Computed values

We ran PBEsol on SrMgPt2Zn (I-4m2) and found that its N(E) within ~0.2 eV of E_F is 0.369 states/eV per atom, its Voigt–Reuss–Hill shear modulus is 29.67 GPa, its E_Hill is 79.98 GPa, its single-crystal elastic constant C11 is 113.7 GPa, its single-crystal elastic constant C12 is 58.84 GPa and its single-crystal elastic constant C13 is 79.88 GPa.
When Bi substituting for Se in Mg2SeTe (R3m) (1 in 16) is calculated with HSE06, the energy of substitution is 3.42 eV.
We ran GAM on the (010) face of orthorhombic ZrPd2Si2 (Cmc2_1) (11.2 Å thick layer) and found that its work function φ is 4.18 eV.
When a Sb-on-Sn substitution in tetragonal Fe6SnSi (P4/mmm) (substituted fraction x = 1/4) is calculated with PBEsol, the N(E) within ~0.4 eV of E_F is 0.882 states/eV per atom, the near-E_F spin polarization is -13.22 %, the total magnetization of the cell is 43.1 μB and the largest on-site spin moment is 2.667 μB.
We ran r2SCAN+SOC on tetragonal Y4RuPt3 (P4/mmm) and found that its N(E) within ~0.4 eV of E_F is 0.431 states/eV per atom.
When orthorhombic Tl2HgSe2 (Pbam) is calculated with r2SCAN+rVV10, the heat of formation is -0.33 eV atom⁻¹.
When a 2D slab of monoclinic CaOCl (C2/m) (2 layers thick) is calculated with HISS, the calculated VBM–CBM gap is 6.27 eV.
When a neutral H interstitial in hexagonal Na3Ca3AlSb4 (P6_3mc) (44 atoms per supercell) is calculated with MS2, the calculated widest gap in the density of states around E_F is 0.745 eV and the calculated gap between the highest occupied and lowest unoccupied levels is 0.000 eV.
We ran DD-r2SCANH on neutral interstitial Mg in trigonal Mg2CdZnS4 (P3m1) (48 atoms per supercell) and found that its calculated widest gap in the density of states around E_F is 2.645 eV and its calculated gap between the highest occupied and lowest unoccupied levels is 2.645 eV.
When a neutral Ag antisite on the Pd site (site 5 of 5) in tetragonal Pd12Ag3Cu (P4/mmm) (supercell size: 32 atoms, reference: pure elements) is calculated with PET-OMat-S (machine-learned potential), the E_f is -0.04 eV.
When a sheet of MoVS4 (Cm) (2 layers) is calculated with r2SCAN+D3(BJ), the N(E) within ~0.2 eV of E_F is 0.474 states/eV per atom.
When the (010) surface of Au3In2Bi (Cmcm) (7.7 Å film) is calculated with GAM, the N(E) within ~0.2 eV of E_F is 0.577 states/eV per atom.
When a neutral Si-site vacancy (site 2 of 7) in rhombohedral GeSi7C2 (R3m) (30 atoms per supercell) is calculated with r2SCAN, the average outward movement of the atoms coordinating the defect site is -0.393 angstrom and the maximum host-atom displacement Δr_max is 0.479 angstrom.
When a Sc-on-vanadium substitution in wolframite-type InVO4 (substituted fraction x = 1/4) is calculated with r2SCANh, the calculated widest gap in the density of states around E_F is 2.457 eV, the calculated gap between the highest occupied and lowest unoccupied levels is 2.457 eV, the total magnetization of the cell is 2 μB and the largest on-site spin moment is 0.577 μB.
When rhombohedral BaBiO3 (R-3) is calculated with PBEsol (remark: doubtful: the average over energy may be far from the value at the Fermi level itself, and can even change the other way), the N(E) within ~0.4 eV of E_F is 0.079 states/eV per atom.
We ran PBEsol on a Cd-on-Ta substitution in trirutile ZnTa2O6 (substituted fraction x = 1/8) (remark: doubtful: the moment doesn't fit the electron count, so bands are partly filled on this k-mesh) and found that its calculated widest gap in the density of states around E_F is 2.908 eV and its calculated gap between the highest occupied and lowest unoccupied levels is 0.000 eV. Experiment gives undoped ZnTa2O6 (Pbcn) a band gap of 4.36 eV.
When the (110) face of tetragonal HfZrTi2N4 (P4mm) (11.0 Å thick layer) is calculated with MS-B86bl, the work function φ is 2.07 eV.
When the (100) face of tetragonal HfTi2Ga2 (P4/mbm) (10.8 Å thick layer) is calculated with r2SCAN, the work function φ is 4.01 eV.
We ran PET-OMAD-S (machine-learned potential) on the (001) face of orthorhombic TaRh2 (Pnma) (16.5 Å thick layer) and found that its surface energy is 2.47 J m⁻².
We ran HSE06 on the (001) surface of CaTiF6 (Fm-3m) (12.3 Å film) and found that its calculated minimum vertical band gap is 6.848 eV.
We ran optB88-vdW+U on rhombohedral CrSnO2 (R-3m) and found that its N(E) within ~0.4 eV of E_F is 0.118 states/eV per atom, its near-E_F spin polarization is 0.50 % and its largest on-site spin moment is 3.019 μB.
We ran SevenNet-l3i5 (machine-learned potential) on rhombohedral Hf2TiVN4 (R-3m) and found that its K_0 is 255 GPa.
We ran PBEsol on a neutral Cu vacancy in CuMnSnSe4 (Imma) (28-atom cell, from the pure elements) and found that its E_f is 0.18 eV.
We ran rVV10 on a 2D slab of tetragonal PH4I (P4/nmm) (1-layer) and found that its heat of formation is -0.06 eV atom⁻¹.